HSE06 predicts that a gallium vacancy near the interface of an Al2O3 layer on the Ga-terminated GaAs(001) surface (9.0 Å into the GaAs from interface 2, the lower cation-terminated (001) face of GaAs against Al2O3, at a site bonded to 4 As) (remark: one site in one model; this method missed its lab check) has a thermodynamic charge transition level ε(-2/-3) referenced to the GaAs valence band maximum of 0.74 eV, an Ec − E(-2/-3), GaAs of 0.51 eV, an ε(-2/-3) − E_VBM, a-Al2O3 of 3.55 eV and a (-2/-3) charge transition level below the CBM of amorphous Al2O3 of 1.89 eV.